Crystal & Space group & Case & Theory & Remark & Mean electron effective mass [m_e] & experiment \\
\hline
YClAt2 & R3m & on the lattice of LaClAt2 & TASK & - & 1.38 & - \\
KRb5Ag2Br4 & C2/m & - & PBEsol & - & 0.67 & - \\
Zn2SiO4-V & Imma & -2.4% biaxial strain in the (100) plane & PBEsol & - & 0.31 & - \\
triclinic C$_{10}$H$_{3}$Br$_{2}$Cl$_{2}$IN$_{2}$ & P1 & at a pressure of 2 GPa & PBEsol+D3(BJ) & doubtful & 2.81 & - \\
hexagonal Ga$_{2}$InB$_{3}$N$_{6}$ & P$\bar{6}$2m & - & HSE06+D3 & - & 0.39 & - \\
wolframite-type GaTaO$_{4}$ & P2/c & +1% isotropic strain within the (001) plane & SG4 & - & 0.90 & - \\
Ba2Sb2O7 & C2/m & - & r²SCAN & - & 0.55 & - \\
tetragonal KMg$_{4}$PAs$_{2}$ & P4/mmm & at a pressure of 4 GPa & PBEsol & doubtful & 0.28 & - \\
rhombohedral Ca$_{4}$NiO$_{6}$ & R$\bar{3}$c & - & PBEsol & - & 1.68 & - \\
tetragonal BeZnTe$_{2}$ & I$\bar{4}$2d & - & r²SCAN & - & 0.35 & - \\
orthorhombic LaAuOS & Cmme & - & LDA+U+SOC & - & 0.27 & - \\
corundum-type In2O3 & R-3c & -1.5% uniaxial strain along [1-100] & BLYP & - & 0.16 & unstrained In2O3 (Ia-3): electron mass = 0.3 m_e (density-of-states) \\